Calculated properties

We ran r2SCAN on HSE06 geometries on a Sn–N defect pair (Sn_Hf–N_O) in m-HfO2 (charge 0, spin 1/2, on the O site with 3 Hf at a mean 2.08 Å, about C1 symmetry, nucleus: O with 4 Hf at 2.13 to 2.25 Å, 2.98 Å from the atom with the most spin) (remark: this charge is never the stable one; in a test radical the isotropic part was over 25% off the all-electron value) and found that its isotropic ¹⁷O hyperfine coupling a is -5.22 MHz and its axial ¹⁷O hyperfine coupling b (A∥ = a + 2b) is -2.54 MHz.

We ran BEEF-vdW + harmonic transition-state theory on rescaled rev-vdW-DF2 geometries and vibrations on F out-diffusion at the Pd(111) surface (1.7 F atoms/nm², from its most stable site 2.15 to 4.3 Å deep to that on the surface) (remark: not checked against measurements; a host atom moved far off its site; the saddle leads to a state with a displaced host atom) and found that its log10 of the rate constant in s⁻¹ (200 °C) is 6.8, its log10 of the rate constant in s⁻¹ (300 °C) is 7.7 and its log10 of the rate constant in s⁻¹ (400 °C) is 8.4.

When AlI3* dissociation to AlI2* + I* over Al-precovered, Al-terminated Al3Ta(110) (17.2 adatoms/nm²) (1.4 nm² cell) is calculated with rev-vdW-DF2, the Al-I distance in the transition state (breaking bond) is 3.16 Å, the magnitude of the transition state's imaginary frequency (rigid slab) is 10 cm-1, the net Bader charge on the adsorbate in the transition state is -1.09 e and the zero-point correction to the forward barrier is -0.01 eV.

We ran PBEsol on r2SCAN geometries on vanadium diffusion via vacancies in MoP [#187] (on Mo's site, paired with a vacancy of Mo) (remark: the same calculation in r2SCAN missed its lab check) and found that its activation energy of diffusion at a fixed vacancy concentration is 4.12 eV.

We ran harmonic transition-state theory on r2SCAN+rVV10//rev-vdW-DF2 on the dissociation of adsorbed CH3OH into adsorbed CH2OH and H on F-precovered Ru(0001) (11.8 F atoms per nm²) (1.02 nm² cell) (remark: the same calculation in rev-vdW-DF2 missed its lab check on clean surfaces' barriers; the barrier may be too high, as the path starts above the reactants' lowest state) and found that its log10 of the forward rate constant in s⁻¹ (200 °C) is -3.7, its log10 of the forward rate constant in s⁻¹ (300 °C) is -1.0 and its log10 of the forward rate constant in s⁻¹ (400 °C) is 1.0.

When an In atom (with a share of the trapped electrons; neighbours O at 2.11, 2.13, 2.15, 2.56 and 2.64 Å; nearest metal Ga at 2.71 Å; 1.66 Å from the defect) at an O vacancy (charge 0; the missing O was bonded to 1 In and 2 Ga; nearest metals Ga at 1.6 Å, In at 1.7 Å, Ga at 1.9 Å, Ga at 3.0 Å and Ga at 3.4 Å) in amorphous In-Ga oxide (In:Ga = 1:2) is calculated with r2SCAN ΔSCF (remark: not checked against measurements; a learned potential made the glass), the core-level In 3d binding-energy shift (relative to its element's mean in the defect-free film) is -0.02 eV.

We ran r2SCAN with a full core hole on an O atom (neighbours Ga at 1.88 Å (which has 5 O), Zn at 1.91 Å (4 O), Ga at 2.01 Å (5 O)) in amorphous Ga-Zn oxide (Ga:Zn = 5:1) (defect-free, quenched sample 3, 1 eV broadening, energy scale calibrated to ZnO's measured peak) (remark: such values missed their lab check; a learned potential made the glass) and found that its onset of the O K-edge absorption (where the cross-section reaches 0.25 Mb) is 531.99 eV, its centroid of the O K-edge absorption (over 528 to 548 eV) is 538.75 eV, its peak energy of the O K-edge absorption (1st of 2 peaks) is 533.7 eV and its peak energy of the O K-edge absorption (2nd of 2 peaks) is 539.5 eV.

When a C atom (in C12H33HfN4; bonded to 3 H and N; C-N 1.46 Å; one of 3 alike) of reacted Hf(NEtMe)4 (turned into C12H33HfN4 (with H from the slab, on O)) on hydroxylated (111)-oriented slab of bixbyite In2O3 with 3.4 bridged OH groups per nm² (coverage 0.56 per nm²) is calculated with HSE06 ΔSCF on r2SCAN+rVV10 geometries (remark: its lab check passed, but had no case like this; other products may be lower), the core-level C 1s binding energy (from the vacuum level of the adsorbate-free surface, calibrated to one measured line) is 289.99 eV.

When the reaction SH* → S* + H* (decomposition of an adsorbed fragment; the group's H moves to a surface As atom that is bonded to its site) at two bonded surface atoms (Ga-SH and As-H) on GaAs (110) surface, otherwise clean (1.35 nm² cell) is calculated with rev-vdW-DF2//r2SCAN+rVV10 (remark: not checked against measurements), the reaction energy is 1.15 eV and the reaction energy (to the product, at the best site found) is 0.64 eV.

When an ordered monolayer of the carboxylic acid C7H6O2 (R-COOH → RCOO* + H*, R = phenyl, H* on a surface anion) on adsorbate-free MgO(100) (3.79 molecules per nm², 2 per cell) is calculated with r2SCAN+rVV10 on rev-vdW-DF2 geometries (remark: this kind of calculation missed its lab check; such changes were mostly too negative), the change in work function on coating (the step in the vacuum level, with no band bending) is 0.39 eV.

We ran rev-vdW-DF2 on adsorbed CHCCCHCHO on Rh(100) (remark: this method missed its lab check) and found that its formation energy (against CH4(g), H2O(g) and H2(g)) is 5.18 eV.

We ran PBEsol ΔSCF on HSE06 geometries on an Al atom (bonded to 5 O at 1.76 to 2.04 Å; 2.2 Å from the defect's centre; 2.5 Å into the amorphous Al2O3 from the interface) at an O vacancy (charge +2; 1.9 Å into the amorphous Al2O3 from the interface) in a stack of amorphous Al2O3 on amorphous InGa3Zn2O8 (remark: atoms' shifts narrowly missed their lab check; one small model of the interface; the frozen core made Al's shifts 12% off in test molecules) and found that its core-level Al 2p binding-energy shift (relative to the mean line inside the amorphous Al2O3 without the defect) is 1.29 eV, its initial-state part of the Al 2p shift (relative to the mean line inside the amorphous Al2O3 without the defect) is 1.39 eV and its final-state (screening) part of the Al 2p shift (relative to the mean line inside the amorphous Al2O3 without the defect) is -0.10 eV.

When a Ga–C defect pair (Ga_Al–C_Al) in corundum (Al2O3) (charge 0, spin 1/2, about C1 symmetry, nucleus: O with 1 C at 1.39 Å and 3 Al at 1.96 to 2.17 Å, 1.39 Å from the atom with the most spin) is calculated with hybrid DFT (HSE06) (remark: this charge is never the stable one), the principal ¹⁷O hyperfine value (smallest in size) is 0.94 MHz, the principal ¹⁷O hyperfine value (middle in size) is -1.97 MHz, the principal ¹⁷O hyperfine value (largest in size) is -41.5 MHz and the core-polarization part of the isotropic ¹⁷O hyperfine coupling is 8.19 MHz.

When a P atom (bonded to 3 H, and to Ge of the surface) of intact adsorbed PH3 on bare Ge(100) p(2×2) surface with tilted dimers (coverage 0.78 per nm²) is calculated with PBEsol ΔSCF on r2SCAN+rVV10 geometries (remark: its lab check passed, but had no case like this), the core-level P 2p3/2 binding energy (from the vacuum level of the adsorbate-free surface, calibrated to one measured line) is 136.32 eV.

We ran HSE06 on r2SCAN geometries on an additional lanthanum atom in the amorphous GeO2 matrix (mean over cells' lowest sites) (remark: not checked against measurements; a learned potential made the glass) and found that its transition level above valence band (+3/+1) is 2.36 eV.

When the metal atom (of those within 4 Å) whose 1s level changes most at an O vacancy (charge +2) in amorphous In-Ga-Zn oxide (In:Ga:Zn = 2:1:2) is calculated with LAK on r2SCAN geometries (remark: such values missed their lab check, which had only other elements; a learned potential made the glass; some sites include a lasting rearrangement of the glass), the size of the quadrupole coupling C_Q of ¹¹⁵In (mean over the 3 sites where it's bonded to 6 O) is 226 MHz.

When a free-standing (011) film of 8 cation layers cut from non-polar orthorhombic (Pbcn) ZrO2 (indexed on a 5.0 × 5.6 × 5.2 Å cell, with 3 H2O taken up on each face per 38 Å² cell) is calculated with one-shot HSE06 on r2SCAN+rVV10 orbitals and geometries (remark: not checked against measurements; the Pbcn crystal isn't quite a minimum; the bare film is only metastable; sensitive to the arrangement of H), the change in ionisation energy from the bare film (from the bulk band edge, mean of both faces) is 0.24 eV.

When a C atom (bonded to H and 2 C; C-C 1.34 to 1.48 Å; one of 2 alike) of intact adsorbed aniline on clean Si(111)(2×2), adatom–rest-atom model (coverage 0.65 per nm²) is calculated with r2SCAN on r2SCAN+rVV10 geometries (remark: the real surface's full reconstruction is left out; less sure, as electrons probably drifted into a level that the hole pulls down), the Bader charge of C (with the core hole, counting its charge) is -1.23 e and the adsorbate's gain of Bader electrons with the core hole (which overstates the charge transfer) is 0.40.

When wz-AlN:Be,Hf with 8.33% Be and 8.33% Hf as percentages of all cation sites (stress-free, one quasi-random Al40Be4Hf4N48 cell, uniform polarization reversal through the layered hexagonal structure) is calculated with DFT (r2SCAN) (remark: the same calculation in r2SCAN+rVV10 missed its lab check; real films switch at far lower fields), the intrinsic coercive field from the path's steepest slope (forward) is 22.1 MV/cm and the intrinsic coercive field from the path's steepest slope (backward) is 22.9 MV/cm.

We ran DLPNO-CCSD(T)/CBS//B3LYP-D4 plus ωB97M-V/SMD solvation on the H2O + AlCl2(PH2)(H2O) reaction yielding PH3 + AlCl2(OH)(H2O) in water (undissociated molecules at 1 mol/L in pure water, no explicit solvent) (remark: checked against only a few measurements) and found that its Gibbs energy of reaction at 25 °C is -89.0 kJ/mol.

We ran RPBE at r2SCAN's lattice on a H–Ge defect pair (H_i–Ge_Al) in wurtzite AlN [#186] (charge 0, Cs symmetry, local vibrational mode: the 3rd highest of 3) and found that its harmonic wavenumber is 1327 cm-1.

We ran DFT (r2SCAN) on BP [#216] and found that its Bader charge of B (on the site beside 4 P) is 0.71 e and its Bader charge of P (on the site beside 4 B) is -0.71 e.

We ran r2SCAN+rVV10 on a free-standing (101) film of 6 cation layers cut from rutile (P42/mnm) GeO2 (2×1 cell, with 5 HF taken up on each face per 46 Å² cell) (remark: not checked against measurements; some molecules are loosely bound and turn easily; sensitive to the arrangement of H) and found that its mean Bader charge of OH bound to 2 cations (at the face with the higher vacuum level) is -0.60 e.

We ran DFT (PBEsol) on calcium-doped Hf0.75Zr0.25O2, monoclinic P21/c polymorph, 3.12% cation-site substitution, 1.56% of O sites vacant as compensation (stress-free, one quasi-random Hf23Zr8CaO63 cell) (remark: not checked against measurements) and found that its calculated band gap (counting any defect levels) is 3.72 eV.

When cubic ZnS (F-43m) with Al at 6.25% of the Zn positions and a dopant density of 1.6 × 10²¹ /cm³ (periodic array of neutral dopants, at the undoped r2SCAN lattice, no spin-orbit coupling) is calculated with HSE06 on r2SCAN geometries (remark: not checked against measurements), the shift of the valence band edge on doping (aligned at the host's cores) is -0.143 eV, the spectral weight kept by the valence band edge is 95 %, the share of the valence band edge on Al is 0.3 %, the shift of the conduction band edge on doping (aligned at the host's cores) is -0.260 eV, the spectral weight kept by the conduction band edge is 99 % and the share of the conduction band edge on Al is 3.0 %.

When hydrogen interstitial near the heterointerface of an amorphous Al2O3 film on amorphous Si3N4 (2.4 Å into the amorphous Si3N4 from interface 2, bonded to 1 N at charge +1, bonded to 1 Si at charge -1) is calculated with TASK (remark: one site in one model; not converged with the cell's size; its depth differs with its charge; the same calculation in HSE06 missed its lab check), the transition level above valence band of amorphous Si3N4 (+1/-1) is 1.90 eV.

When the third transition state in the aqueous oxidation of the Si-H bond of SiF3-H by H2O2 with NH3 (3 further explicit waters, etchant at 1 mol/L, its parts already together, multistep oxidation; at this point: H-O forms, Si-H breaks, O-O breaks and H transfer) is calculated with B3LYP-D4/C-PCM, the Si-H distance (bond to the leaving group) is 1.584 Å and the magnitude of the imaginary frequency is 732 cm-1.

We ran hybrid DFT (HSE06) on an O vacancy decorated with 2 H near the interface of amorphous HfO2 on amorphous SiO2 (model no. 2) (0.3 Å into the amorphous HfO2 from interface 1) (remark: one site in one model; a metastable level; this method missed its lab check) and found that its transition level above valence band of amorphous HfO2 (+1/0) is 1.77 eV.

We ran rev-vdW-DF2 on the PtSSe/HfS2 heterobilayer (PtSSe on top, ordered S-Pt-Se from the bottom) under interlayer sliding from AbC AbC to AbC BcA stacking (sites lettered from the bottom, anions in capitals, strained to a common lattice) (remark: not checked against measurements) and found that its lattice constant is 3.622 Å, its change in the electrostatic potential step (vacuum above minus below) is 116.2 mV and its switchable 2D polarization (half the magnitude of the change in the vertical dipole per area) is 0.514 pC/m.

We ran DFT (r2SCAN) on an O atom (bonded to 2 In and 2 Zn; 2.91 Å from the defect) at an O vacancy holding one H (charge -1; as H on metal; the missing O was bonded to 3 In and 1 Zn; nearest metals Zn at 1.8 Å, In at 1.9 Å, Zn at 2.0 Å, In at 2.8 Å and In at 3.7 Å) in amorphous indium zinc oxide with an atomic In:Zn ratio of 1:3 (remark: not checked against measurements; a learned potential made the glass; it may ionize in a larger cell; metals trap two of the electrons, and in HSE06 such forms are almost never as stable as charge +1; includes a lasting rearrangement of the glass; without the cell's charged background, about 0.2 eV higher per unit of positive charge; with the core hole its sign may differ) and found that its initial-state O 1s binding-energy shift (relative to its element's mean in the defect-free film) is -0.05 eV and its initial-state O 1s binding-energy shift (relative to the same atom without the defect) is 0.19 eV.

We ran DFT (r2SCAN) on an In atom (bonded to 5 O; 2.87 Å from the defect) at two interstitial H from a split H2 (charge 0; as one H on metal and a hydroxyl; the metals nearest to either H are In at 1.8 Å, Zn at 2.3 Å, Zn at 2.4 Å, In at 2.8 Å and In at 2.8 Å) in amorphous indium zinc oxide with an atomic In:Zn ratio of 5:1 (remark: such values missed their lab check, which had only other elements; a learned potential made the glass) and found that its quadrupole coupling C_Q of ¹¹⁵In is -315 MHz and its field-gradient asymmetry η is 0.71.

We ran r2SCAN+rVV10 with HSE06 band edges on a substitutional Re impurity at the Pb site (Re_Pb) in B1 PbS (remark: a further charge may be stable; this method missed its lab check) and found that its highest stable charge is 2 e.